Simulation summary

DFT-LDA predicts that TiCdSeO₆ (P312, no. 149) has a mean atomic volume of 11.1 Å3/atom. r2SCAN meta-GGA predicts that HgPbTeSe (Cm, no. 8) has a ⟨d⟩ from the Pb site to its 4 NNs of 3.048 Å. HISS predicts that GaYH₆ (R-3m, no. 166) has a DOS within ~0.2 eV of E_F of 0.029 states/eV per atom. HSE06+BSE predicts that Sr4GeS5 (I4) (at 2 GPa) has a refractive index at λ = 589 nm from the Bethe–Salpeter equation of 2.636. r2SCAN meta-GGA gives GaAlBiSb (Cc) (remark: doubtful: the gap is so narrow that the bands may be inverted) an effective mass of electrons of 0.01 m_e. MS-B86bl predicts that NbNiGe (P63mc) has a DOS within ~0.2 eV of E_F of 0.568 states/eV per atom. HISS predicts that Bi₂SnZn (I-42d, no. 122) (uniaxial strain ε = +0.75% along [001]) has a DOS within ~0.2 eV of E_F of 0.013 states/eV per atom, an E_strained − E_unstrained of 0.236 meV atom⁻¹ and an axial stress under uniaxial loading (tensile positive) of 0.311 GPa. HSE06 hybrid DFT predicts that MnCu₂GeS₂Te₂ (Fmm2, no. 42) has an enthalpy of formation of -0.44 eV atom⁻¹. PET-OMat-S (machine-learned potential) gives LaScSi₂ (Amm2, no. 38) an enthalpy of formation of -0.68 eV atom⁻¹. BEEF-vdW gives ZrWS₂Se₂ (P3m1, no. 156) ((0001) biaxial strain, ε = -0.8%) a DOS within ~0.2 eV of E_F of 0.253 states/eV per atom, an E_strained − E_unstrained of 1.793 meV atom⁻¹ and a mean in-plane stress σ_∥ (positive = tensile) of -1.514 GPa. MACE-MPA-0 (machine-learned potential) gives AuSrBaSb (F-43m, no. 216) a Hill-averaged shear modulus G_H of 15.10 GPa, a Young's modulus (Voigt–Reuss–Hill average) of 38.23 GPa, an elastic modulus C11 of 58.26 GPa, an elastic modulus C12 of 11.72 GPa, an elastic modulus C44 of 11.22 GPa and a Poisson's ratio (Voigt–Reuss–Hill average) of 0.266. DFT (PBEsol) predicts that In₂YRbF₆ (R3, no. 146) (at a pressure of 6 GPa) (remark: without LO-TO splitting) has a highest phonon wavenumber at q = 0 (without LO–TO splitting) of 468 cm^-1.